cubic Y$_2$O$_3$ [#206], silicon-for-yttrium substitution ($\mathrm{Si_{Y}}$), charge -1, on the Y site with 6 O at 2.25 to 2.33 Å
functional: DFT (r2SCAN)
remark: such values missed their lab check, which had only other elements
Y 3d binding energy shift from the defect-free crystal in the initial-state approximation, for one atom 4.1 Å from the defect centre (lower value of 2 site types at this distance): -0.67 eV
initial-state chemical shift of the yttrium 3d binding energy, referenced to the perfect lattice, for the atom with the higher value of 2 distinct kinds lying 4.1 Å from the centre of the defect: -0.54 eV